Calculated properties

formula  system  theory  remark  total spin magnetisation in charge state +1 [μ_B]
C on Si's site with added H near the interface of nitrided SiO2 on 4H-SiC(11-20)  0.9 Å into the 4H-SiC from interface 1  HSE  one site in one model; the passivant doesn't stay bonded at the defect  0.00